The (Se_Si–Se_Si) defect complex in c-silicon (charge +1, spin 1/2, about D3d symmetry, nucleus: Si with 4 Si at 2.35 to 2.36 Å, 4.41 Å from the atom with the most spin, mean of 6 alike) was studied in PBEsol on HSE06 geometries (remark: probably depends on the cell's size; sensitive to the k-mesh; the isotropic part lacks core polarization), where its isotropic ²⁹Si hyperfine coupling a equals -8.20 MHz and its axial ²⁹Si hyperfine coupling b (A∥ = a + 2b) equals 0.05 MHz.

Within r2SCAN on HSE06 geometries, vanadium substituting for silicon complexed with interstitial hydrogen in 4H-silicon carbide (4H polytype, charge +1, spin 1/2, on the quasi-cubic site of Si, about C1 symmetry, nucleus: Si with 4 C at 1.85 to 1.95 Å and 1 V at 2.58 Å, 2.58 Å from the atom with the most spin) (remark: the isotropic part lacks core polarization) is found to have an isotropic ²⁹Si hyperfine coupling a of -13.4 MHz and an axial ²⁹Si hyperfine coupling b (A∥ = a + 2b) of -0.61 MHz.

Within PBEsol on HSE06 geometries, interstitial Ir in beta-Si3N4 [P63/m] (charge +2, spin 1/2, about Ci symmetry, nucleus: Si with 4 N at 1.71 to 1.76 Å, 3.51 Å from the atom with the most spin, mean of 2 alike) (remark: the isotropic part lacks core polarization) is found to have an isotropic ²⁹Si hyperfine coupling a of 3.66 MHz and an axial ²⁹Si hyperfine coupling b (A∥ = a + 2b) of -0.48 MHz.

Within r2SCAN on HSE06 geometries, La on Zr's site in ZrSiO4 [I41/amd] (charge 0, spin 1/2, about C1 symmetry, nucleus: Si with 4 O at 1.59 to 1.65 Å, 1.65 Å from the atom with the most spin) (remark: the defect's images may have set the spin's place; the isotropic part lacks core polarization) is found to have an isotropic ²⁹Si hyperfine coupling a of 24.0 MHz and an axial ²⁹Si hyperfine coupling b (A∥ = a + 2b) of -0.69 MHz.